First-principles data

La2Au2In [P4/mbm]
functional: r2SCAN+rVV10
bulk modulus B0: 77 GPa

Ca7Cu8NiO16 [Amm2]
functional: r2SCAN+U
bulk modulus B0: 122 GPa

Mn3Si2O(PO4)6 [R-3]
functional: r2SCAN+U
bulk modulus B0: 69 GPa

OsIr3Al5 [I4mm]
functional: r²SCAN
bulk modulus B0: 230 GPa

Al3SbBr6 [P2_1]
functional: r2SCAN+rVV10
bulk modulus B0: 11 GPa

Lu6Os6Ga16Si [R3m]
functional: r²SCAN
bulk modulus B0: 117 GPa

Mg3Al2Ge3P8 [P-4]
functional: r²SCAN
bulk modulus B0: 76 GPa

LiGaGeO4 [R3]
functional: r²SCAN
bulk modulus B0: 91 GPa

MgPS3F [R-3]
functional: r2SCAN+rVV10
bulk modulus B0: 26 GPa

Li2ZrO3 [C2/c]
functional: r²SCAN
bulk modulus B0: 97 GPa

Cu3AuO4 [P-6m2]
functional: r²SCAN
bulk modulus B0: 165 GPa

Ca3SiO5 [Cm]
functional: r²SCAN
bulk modulus B0: 86 GPa